Calculated properties

r2SCAN with the gap of HSE06, with independent particles gives Os2Sn3 [Pbcn] a largest principal static electronic refractive index n(0) of 4.63 and a single-oscillator energy E0 of 2.6 eV.
r2SCAN with the gap of G₀W₀@r2SCAN, with independent particles predicts that double perovskite Ba₂MgWO₆ (gap: G0W0) has a largest principal static electronic refractive index n(0) of 2.04 and a single-oscillator energy E0 of 9.3 eV.
r2SCAN with the gap of HSE06, with independent particles gives Ba₈Zr₃Sb₄O₂₄ [I4/mmm, No. 139] a largest principal static electronic refractive index n(0) of 1.97 and a single-oscillator energy E0 of 10.3 eV.
r2SCAN with the gap of HSE06, with independent particles predicts that Ba6ZrO8 [Fm-3m] has a largest principal static electronic refractive index n(0) of 1.88 and a single-oscillator energy E0 of 9.1 eV.
r2SCAN, with independent particles predicts that spinel Ag₂WO₄ (gap: own) has a largest principal static electronic refractive index n(0) of 2.19 and a single-oscillator energy E0 of 6.9 eV.
r2SCAN with the gap of HSE06, with independent particles predicts that the magnesium molybdenum nitride Mg₃MoN₄ [Pmn2₁, No. 31] has a largest principal static electronic refractive index n(0) of 2.28 and a single-oscillator energy E0 of 7.1 eV.